Calculated properties

Task: estimate the r²SCAN result for Ag3SBr (space group R3).
Answer: me* 0.22 m_e

Q: What does r²SCAN give for the tin lead hafnium oxide SnPbHf2O6 (space group Amm2, orthorhombic) ((010)-plane biaxial strain: -1%)?
A: The me* is 0.34 m_e.